## HgZn4Te5 (Imm2)
PBEsol results
remark: without LO-TO splitting
top optical phonon: 188 cm⁻¹

## IrB2 (Pmmn)
MACE-MPA-0 (machine-learned potential) results
remark: doubtful: it relaxed to a cell whose proportions differ from the given one's by over 8%; without LO-TO splitting
top optical phonon: 805 cm⁻¹

## Ni<sub>2</sub>Co (Immm)
MACE-MPA-0 (machine-learned potential) results
remark: without LO-TO splitting
top optical phonon: 240 cm⁻¹

## Si<sub>4</sub>C<sub>3</sub>Sn (R3m)
PBEsol results
remark: without LO-TO splitting
top optical phonon: 813 cm⁻¹

## Zn<sub>2</sub>Ba<sub>3</sub>P<sub>4</sub> (C2/m)
PBEsol results
remark: without LO-TO splitting
top optical phonon: 416 cm⁻¹

## AgCsTeCl<sub>6</sub> (P312)
PBEsol results
remark: without LO-TO splitting
top optical phonon: 274 cm⁻¹

## TiNaCs<sub>2</sub>Br<sub>6</sub> (Fm-3m)
PET-OMat-S (machine-learned potential) results
remark: without LO-TO splitting
top optical phonon: 226 cm⁻¹

## In<sub>4</sub>Ti<sub>5</sub> (I4/mmm)
MACE-MPA-0 (machine-learned potential) results
remark: without LO-TO splitting
top optical phonon: 213 cm⁻¹

## SnVO<sub>2</sub> (R-3m)
PBEsol results
remark: without LO-TO splitting
top optical phonon: 490 cm⁻¹

## In4Ga3Te6Se (P-1)
MACE-MPA-0 (machine-learned potential) results
remark: without LO-TO splitting
top optical phonon: 114 cm⁻¹

## Fe<sub>4</sub>MoHf<sub>5</sub> (P4/mmm)
PET-OMat-S (machine-learned potential) results
remark: without LO-TO splitting
top optical phonon: 239 cm⁻¹

## Al<sub>3</sub>CoRu<sub>2</sub> (P4/mmm)
PBEsol results
remark: without LO-TO splitting
top optical phonon: 388 cm⁻¹

## BaI<sub>4</sub> (P-1)
PBEsol results
remark: without LO-TO splitting
top optical phonon: 154 cm⁻¹

## Mo<sub>2</sub>Nb<sub>2</sub>O<sub>11</sub> (R-3m)
rVV10 results
remark: without LO-TO splitting
top optical phonon: 984 cm⁻¹

## Ga<sub>4</sub>Ba<sub>3</sub>Si<sub>2</sub> (C2/m)
PBEsol results
remark: without LO-TO splitting
top optical phonon: 323 cm⁻¹

## ScSrSb (P4/nmm)
PET-OMat-S (machine-learned potential) results
remark: without LO-TO splitting
top optical phonon: 211 cm⁻¹